## orthorhombic Mo3VS8 (Imm2, #44)
GFN1-xTB (tight binding) results
remark: doubtful: it relaxed to a cell whose proportions differ from the given one's by over 8%
density of states within about 0.4 eV of the Fermi energy: 0.461 states/eV per atom

## rhombohedral ordered AlAs0.5Sb0.5 (R3m, #160), +2% uniaxial deformation along [11-20], cell otherwise fixed
DFT-PBEsol results
remark: without LO-TO splitting
highest phonon wavenumber at q = 0 (without LO–TO splitting): 349 cm^-1